Calculated properties

interstitial O near the interfaces of the HfO$_{2}$/SiO$_{2}$/Si(001) structure, 0.6 Å into the Si from interface 1, the upper (001) face of Si against SiO2, bonded to 2 Si at charge 0, bonded to 2 Si at charge -2 by hybrid DFT (HSE06) (remark: one site in one model; its rebonding leaves an atom further out short of a bond; its depth differs with its charge) => length of the O atom's shortest bond, to Si (charge state -1) 1.636 Å, intrinsic atomic orbital (IAO) charge of the O atom (charge state -1) -0.94 e, largest Hirshfeld spin of one atom, on Si (charge state -1) 0.41 μB